First-principles data

[r2SCAN] ilmenite-type CuVO3 in R-3, neutral oxygen-site vacancy (v_O), O-rich: defect formation energy = 3.87 eV
[r2SCAN] LaPd in Cmcm, neutral Pd vacancy, Pd-rich: defect formation energy = 1.96 eV
[r2SCAN] DyMn6Ge6 in P6/mmm (remark: 4f levels left out): computed bandgap energy = 0.00 eV
[r2SCAN+rVV10] Ge5TeSe4 in R3m: modulus of rigidity = 27 GPa, Young's modulus = 65 GPa
[band alignment in G0W0 (on r2SCAN's bands)] Ba4In6O13 (010) surface in Iba2, against: water: G0W0 driving force for photocatalytic hydrogen evolution at pH 7 = -0.27 eV, G0W0 driving force for oxygen evolution at pH 7 = 1.18 eV, minimum band-edge margin for straddling the water redox potentials at neutral pH at the G₀W₀ level = -0.27 eV
[r2SCAN] Fe2TiAl in Fm-3m, (110) surface: surface energy γ = 2.11 J/m2
[r2SCAN] Na2Bi (110) surface in Immm, slab: large: H adsorption energy (r2SCAN) = 0.11 eV, CH3 adsorption energy (r2SCAN) = 1.05 eV, ΔE(H*) − ΔE(CH3*) computed with r2SCAN = -0.94 eV
[r2SCAN] Ta3Al (211) surface in Pm-3n (remark: on (211), with the saddle 0.72 eV below the gas): r²SCAN barrier height E_b for dissociative chemisorption of gaseous NH3 = 0.00 eV
[r2SCAN] V5InC2 (015) surface in Immm: work function φ = 4.03 eV
[r2SCAN] Ba2Ni5Ge4 in C2/m: cell volume per atom = 19.1 Å3/atom
[r2SCAN] CuAlSnS4 in Imma: cell volume per atom = 19.0 Å3/atom
[HSE06] Be2SnSiP4 in I-4: cell volume per atom = 18.1 Å3/atom
[r2SCAN+rVV10] smithite (AgAsS2) in C2/c: bulk modulus B = 39 GPa
[PBEsol] NiGaAl in F-43m: magnetic moment per atom = 0.00 μB per atom
[HSE06, as a correction to r2SCAN+rVV10] stannite-type Cu2CdSnTe4 (001) surface: ionization energy (HSE06) = 4.98 eV, EA (HSE06) = 4.29 eV
[r2SCAN] LaZrSb in I4/mmm: modulus of rigidity = 37 GPa, Young's modulus = 94 GPa
[r2SCAN+rVV10] Rb6AlSb3 (101) surface in P2_1/m: surface energy γ = 0.29 J/m2
[HSE06 with spin-orbit coupling] BaInBi in P3m1: E_g,dir − E_g (HSE06+SOC) = 0.02 eV, spin–orbit lowering of the HSE06 gap E_g = 0.35 eV
[r2SCAN] Y2TaRu5B2 in P4/mbm: magnetic moment per atom = 0.00 μB per atom
[r2SCAN+rVV10] Hf4C3N in R-3m: bulk modulus B = 257 GPa
[r2SCAN] AgZnGaS3 (20-1) surface in Cm: surface energy γ = 0.51 J/m2
[r2SCAN+U+rVV10] Mn2Ga2S5 in P-3m1: modulus of rigidity = 26 GPa, Young's modulus = 65 GPa
[derived from a search for surface states (r2SCAN)] Sr2PbO4 in Pbam (remark: may differ on a face or cut of like energy): semilocal E_g(surface)/E_g(bulk) = 88 %
[r2SCANh] CdBe15Se8S8 in Fmm2: computed electronic band gap E_g with SOC included = 3.36 eV, volumetric mass density = 3.62 g/cc, energy relative to competing phases = 48 meV/atom
[RPBE] MoNi8 (301) surface in I4/mmm, slab: large: RPBE adsorption energy of O = -0.596 eV
[RPA, on RPBE's structures] InGaTe3 (010) surface in Cc, sites: 1 (remark: relaxed again to a volume 10% larger than its try's): RPA adsorption energy of CO = -0.21 eV
[r2SCAN] CsCuZrSe3 in Cmcm: computed bandgap energy = 0.53 eV
[HSE06] CaLaFeSnO6 in Pc: formation energy = -2.49 eV atom⁻¹
[r2SCAN+rVV10] V4MoMn in P4/mmm: cell volume per atom = 13.2 Å3/atom
[r2SCAN] TiGe (001) surface in Pnma (remark: on (001), O next to Ti, H to Ge and Ti): H2O dissociation barrier relative to the adsorbed molecule at the r2SCAN level = 0.65 eV, energy of dissociatively adsorbed H2O with adjacent fragments, using the r²SCAN functional = -1.22 eV
[r2SCAN+rVV10] Ca2Zn3Ge in Pmc2_1: magnetic moment per atom = 0.00 μB per atom
[r2SCANh] SrMg2Bi2 in P-3m1: formation energy = -0.80 eV atom⁻¹